Compound	Space group	Theory	Modulus of elasticity in shear [GPa]	Modulus of elasticity in tension [GPa]
rhombohedral Sc2AsTe	No. 166	r²SCAN	53	130
monoclinic Ag2HgSiTe4	No. 7	r²SCAN	15	39
trigonal Ni6Zr7S14	No. 143	r²SCAN	55	141
orthorhombic Sc3ReOs2Ge2B	No. 38	r²SCAN	104	263